Simulation summary

SrLu2O4 (Fddd) by DD-PBE0 → calculated widest gap near the Fermi level 5.646 eV, calculated gap between filled and empty levels 5.646 eV
MgZn2-type BaMg2 by mBEEF → density of states within about 0.4 eV of the Fermi level 0.758 states/eV per atom
LaIrNi2 (R3m), (11-20) surface, 8.4 Å film by rMS-RPBEl (remark: doubtful: it includes the strain energy of another functional's geometry) → surface energy 1.65 J/m²
rhombohedral Cu2AgSn3Sb3 (No. 146) by rVV10 → density of states within about 0.4 eV of the Fermi level 0.462 states/eV per atom, highest zone-centre vibration of the computed cell 179.7 cm⁻¹, energy of mixing from CuSnSb and AgSnSb in the P3m1 structure 7.507 meV/atom